DFT (r2SCAN) predicts that orthorhombic BaZnSn₂ (Cmcm) has an unscreened Drude plasma energy of 4.01 eV, a minimum Drude plasma frequency over polarization directions of 2.07 eV, a lowest plasmon energy of 11.00 eV, an αs (opaque sample) of 44 %, a visible light transmission (VLT) through a 10 nm film of 26 % and a hyperbolic bandwidth of 0.00 eV.
DFT (r2SCAN) predicts that tetragonal ordered BaIn₁.₅Al₂.₅ (P-4m2) has a ρλ figure of merit along the worst transport axis of 131 ×10⁻¹⁶ Ω m².
r2SCAN+rVV10 shifted to the HSE06 gap gives monoclinic C₂₉H₂₀CoN₂O₃P (C2) a refractive index in the long-wavelength limit of 1.80, a high-frequency dielectric constant ε∞ of 3.24, a refractive index at 589 nm of 1.85, a zero-frequency electronic birefringence Δn(0) of 0.075, a birefringence (λ = 589 nm) of 0.081 and a Vd of 24.
DFT (r2SCAN) predicts that tetragonal La₃Pd₁₂Ga (P4/mmm) has a ρλ figure of merit along the worst transport axis of 41.8 ×10⁻¹⁶ Ω m².
hybrid DFT (HSE06) gives NbO2 (I41/amd) a theoretical E_gap of 0.0 eV. As measured, NbO2 (I41/a) has a band gap of 0.88 eV.
DFT (r2SCAN) gives rhombohedral AgAu₁₂Al₆ (R-3) an interband contribution to ε2 at 0.5 eV of 145, an interband contribution to ε2 at 0.75 eV of 91, an interband contribution to ε2 at 1 eV of 58, an interband contribution to ε2 at 1.25 eV of 36, an interband contribution to ε2 at 1.5 eV of 24 and an interband contribution to ε2 at 2 eV of 17.
DFT (r2SCAN) gives monoclinic Cs₂Rb₃KF₆ (C2/m) a nearest-neighbour K–F distance of 2.75 angstrom, a nearest-neighbour Rb–F distance of 2.76 angstrom and a nearest-neighbour Cs–F distance of 2.90 angstrom.
DFT (r2SCAN) predicts that hexagonal Sr₂RhGa₃ (P6₃/mmc) has a hyperbolic bandwidth of 0.00 eV and an interband ε2 averaged over 800–2500 nm of 29.
r2SCAN+rVV10 predicts that triclinic RbTl₂ZrI₈ (P-1) has a 4p orbital population per Rb atom (occupied states) of 6.0, a normalized first moment of the occupied Rb 4p projected density of states about EF of -11.33 eV, a 6s orbital population per Tl atom (occupied states) of 2.0, a normalized first moment of the occupied Tl 6s projected density of states about EF of -4.89 eV, a 6p orbital population per Tl atom (occupied states) of 1.0 and a 4d orbital population per Zr atom (occupied states) of 2.6.
DFT (r2SCAN) predicts that Pd4SnTe (Cmcm) has a mean atomic volume of 18 A^3/atom.
r2SCAN+rVV10 predicts that triclinic C₁₃H₁₂Cl₂FeN₃O₃ (P-1) has a mean atomic volume of 11 A^3/atom.
DFT (r2SCAN) gives UNi4Sn (F-43m) a position of the reflectivity dip of 670 nm and a dip reflectance of 51 %.